{"formula": "tetragonal ZrNiCuSi2", "sg": "I-4m2", "case": "ε = +2.4% along [100], all other strain components zero", "xc": "DFT-LDA", "DOS within ~0.2 eV of E_F [states/eV per atom]": 0.287, "E_strain [meV per atom]": 6.546, "tension-positive uniaxial stress [GPa]": 6.477}
{"formula": "orthorhombic Sr2ZnO3", "sg": "Immm", "xc": "r2SCAN+rVV10", "harmonic average of the effective mass of holes over crystal directions [mₑ]": 1.672}
{"formula": "wurtzite CdSe", "sg": "P63mc", "case": "+1% biaxial strain in the (10-10) plane", "xc": "HSE06 hybrid DFT", "minimum optical phonon frequency ω_min at the Γ point (imaginary modes negative) [cm^-1]": 37.56}
{"formula": "tetragonal Rb2CdF2Cl2", "sg": "I4/mmm", "xc": "WC", "minimum optical phonon frequency ω_min at the Γ point (imaginary modes negative) [cm^-1]": 52.96}
{"formula": "tetragonal Ge2SiC", "sg": "P-4m2", "case": "at 6 GPa", "xc": "MACE-MPA-0 (machine-learned potential)", "remark": "doubtful: it relaxed to a cell whose proportions differ from the given one's by over 8%", "volume per atom [Å³ per atom]": 15.4}
{"formula": "trigonal SnSiSSe3", "sg": "P3m1", "xc": "BEEF-vdW", "volume per atom [Å³ per atom]": 25.6}
{"formula": "cubic CaCdAl4", "sg": "F-43m", "xc": "PET-OMAD-S (machine-learned potential)", "G_VRH [GPa]": 11.67, "Hill-averaged Young's modulus [GPa]": 32.83, "C11 [GPa]": 77.00, "C12 [GPa]": 49.07, "C44 [GPa]": 10.35, "ν (Hill average)": 0.406}
{"formula": "monoclinic TiPt2S3Se3", "sg": "Cm", "xc": "PBEsol+DMFT", "calculated band gap [eV]": 0.61}
{"formula": "trigonal Mg2PbS3", "sg": "P-3m1", "xc": "PET-OMat-S (machine-learned potential)", "G_VRH [GPa]": 40.11, "Hill-averaged Young's modulus [GPa]": 99.84, "C11 [GPa]": 111.5, "C12 [GPa]": 39.23, "C13 [GPa]": 39.44, "C33 [GPa]": 128.1}
{"formula": "orthorhombic TiRu7", "sg": "Fmm2", "xc": "r2SCAN meta-GGA", "volume per atom [Å³ per atom]": 13.7}
{"formula": "hexagonal HfRuC", "sg": "P-62m", "xc": "r2SCAN meta-GGA", "heat of formation [eV/atom]": -0.37}
{"formula": "tetragonal LaPtGa3", "sg": "I4mm", "xc": "r2SCAN meta-GGA", "volume per atom [Å³ per atom]": 20.1}
{"formula": "RbNa2P", "sg": "Fm-3m", "xc": "MACE-MPA-0 (machine-learned potential)", "heat of formation [eV/atom]": -0.22}
{"formula": "monoclinic CO2", "sg": "C2", "case": "-2% (001) biaxial strain", "xc": "DFT (PBEsol)", "calculated band gap [eV]": 7.81}
{"formula": "orthorhombic Ga3AlP3N", "sg": "Pmm2", "xc": "HSE06 hybrid DFT", "minimum optical phonon frequency ω_min at the Γ point (imaginary modes negative) [cm^-1]": 99.31}
{"formula": "tetragonal CaLa2InS", "sg": "P4/mmm", "xc": "WC", "minimum optical phonon frequency ω_min at the Γ point (imaginary modes negative) [cm^-1]": 55.24}